Simulation summary

Ti6Ge5 [Ibam] by r²SCAN => relative spread of the superconducting gap Δk across the Fermi surface in r2SCAN 38 %, ξ0 (clean limit, r2SCAN) 15 nm, defect-free London length λL with the r2SCAN functional 128 nm, λep⟨(ħω)²⟩ with the r²SCAN functional 383 meV², ω_log (r2SCAN) 19.6 meV